First-principles data

Compound, Symmetry, System, Theory, Remark, Result
tetragonal (P42/nmc) HfO2 with Sc on 6.25% of the cation sites and compensating vacancies on 1.56% of the O sites, -, "stress-free, one quasi-random Hf30Sc2O63 cell", r²SCAN, not checked against measurements; the tetragonal cell has distorted in this method, "pseudocubic lattice parameter, shortest axis 5.064 Å; intermediate pseudocubic lattice parameter 5.093 Å; longest pseudocubic axis 5.182 Å"
the asymmetric 35.4° grain boundary (1 -4 1)/(-11 -4 5) (Σ27) in fluorite CoSi2, -, -, LAK + Landauer transport, the same calculation in r2SCAN missed its lab check on pure metals' clean boundaries; may depend on the cell's size, "RA product 2.39 fΩ m²; average electron reflection coefficient, incident from the (1 -4 1) grain 65.2 %; average electron reflection coefficient, incident from the (-11 -4 5) grain 65.7 %; G/A (Landauer) 0.2743 ×10¹⁵ S/m²"
an adlayer of C6H6 on Ru(0001), -, 1.02 nm² cell, optB88-vdW//rev-vdW-DF2, "not checked against measurements; a forced packing, past saturation", "E_ads per adsorbate at 3.9 nm⁻² (average, negative = bound) -0.14 eV"
gas-phase dissociation EtCOOH → CH3CH2CO + OH, -, parent molecule: propionic acid, r²SCAN-D4//ωB97X-D3(BJ), not checked against measurements, bond dissociation energy at 0 K 4.53 eV
"interstitial Rh atom in amorphous hydrogenated silicon nitride, a-SiN:H, containing 20 at.% H", -, "defect charge +3, energetically preferred site of each cell, arithmetic mean over cells", r²SCAN, this method missed its lab check; the glass is a bond-switching model; the guest binds to a flaw of the glass in some cells, "d_min(Rh–X), X = any neighbouring atom 1.72 Å"
Al4Ca, I4/mmm, stoichiometric crystal, r²SCAN + transition-state theory with r²SCAN vibrations, this method missed its lab check on diffusion in compounds; a lower path may exist, "Ea of Ca net-transport diffusivity (not tracer) at 300 °C, ∥ c 4.49 eV; log10 D_Ca (cm²/s) at 100 °C, ∥ c, net transport, not tracer -58.9; log10 D_Ca (cm²/s) at 300 °C, ∥ c, net transport, not tracer -37.9; log10 D_Ca (cm²/s) at 400 °C, ∥ c, net transport, not tracer -32.0; frequency factor D0 for net transport of calcium along c, as distinct from tracer diffusion 40 cm²/s; c-axis diffusion activation volume of Ca for net transport, not tracer diffusion 1.97 atomic volumes"
"monoclinic ZrO2(-111), hydroxylated (4.5 bridging OH per nm²)", -, "HfCl4 adsorbed on a full inhibitor layer of aniline (bound by aniline + OH* → C6H6N* + H2O; 2.3 per nm²), less one molecule per cell,, lateral cell area: 1.33 nm²", transition-state theory on ωB97M-V//r²SCAN+rVV10, not checked against measurements; with estimated vibrations, molecular desorption activation energy from the local Arrhenius slope at 250 °C 3.07 eV; log10 of the first-order rate constant for molecular desorption in s⁻¹ at 150 °C -19.3; log10 of the first-order rate constant for molecular desorption in s⁻¹ at 250 °C -12.3; log10 of the first-order rate constant for molecular desorption in s⁻¹ at 350 °C -7.6
CaPtSb, Pnma, "geometry optimized at the r²SCAN level, axis convention b < a < c", PBEsol + Boltzmann transport with a constant relaxation time, the same calculation in r2SCAN missed its lab check on Hall coefficients for a constant mean free path; a component's sign depends on the scattering that is assumed; so anisotropic that a polycrystal's value can lie far from the mean, "initial slope dρ_H/dB of the ordinary Hall resistivity for B ∥ a at 295 K (negative if electron-like) 7.52 ×10⁻¹⁰ m³/C; ordinary Hall effect (OHE) coefficient in a weak b-axis magnetic field at 295 K (negative for electrons) 0.041 ×10⁻¹⁰ m³/C; low-field ordinary RH (295 K, H ∥ c) 3.39 ×10⁻¹⁰ m³/C; orientation-averaged normal Hall coefficient at 295 K (low field, negative for n-type conduction) 3.65 ×10⁻¹⁰ m³/C"
(-111)-oriented monoclinic HfO2 after surface hydroxylation (2.3 × 10¹⁴ terminal and 2.3 × 10¹⁴ bridging OH groups/cm²), -, "surface Hf atom (bonded to 6 O, and to O of the adsorbate; 1.6 Å below the adsorbate-free surface's top heavy atom) beside the adsorbed product of the step O-H* + Hf(MeCp)2Me(OMe) → O-Hf(MeCp)Me(OMe)* + MeCpH, 0.76 nm⁻² coverage", HSE06 ΔSCF on r²SCAN+rVV10 geometries, "its lab check passed, but had no case like this; its calibration, in a metal, may not carry over; the product may have lower forms; less sure for a transition metal in a compound", "Hf 4f7/2 core-level binding energy (CLBE, from the surface's pre-adsorption vacuum level, aligned to one measured peak) 21.47 eV"
amorphous Al2O3 at zero adsorbate coverage, -, "reaction AlCl3(CO)2* + 3 H* (on O) → Al vacancy holding 3 H + AlCl3(CO)2(g) at a top Al atom (originally bonded to 3 O), lateral cell area of 1.11 nm²", ωB97M-V//r²SCAN+rVV10, not checked against measurements; a state may be metastable; one patch of a glass that a learned potential made, desorption energy of the etching product 2.27 eV
N diffusion in Mo toward the stepped (321) surface, -, "1.8 N nm⁻², initial state: lowest-energy site 2.15–4.3 Å deep, final state: lowest-energy site ≤ 2.15 Å deep", r²SCAN+rVV10 on rescaled rev-vdW-DF2 geometries, -, overall energy barrier without zero-point correction 0.98 eV
the gas-phase reaction ReO3Me + H2O → ReO3(OH) + CH4, -, -, transition-state theory on ωB97M-V//PBE0-D3(BJ), not checked against measurements; the barrier from the reactants' complex may be much higher, "log10(k_obs/s⁻¹) under pseudo-first-order conditions, 100 Pa co-reactant, 200 °C -15.0; log10(k_obs/s⁻¹) under pseudo-first-order conditions, 100 Pa co-reactant, 300 °C -11.9; log10(k_obs/s⁻¹) under pseudo-first-order conditions, 100 Pa co-reactant, 400 °C -9.7"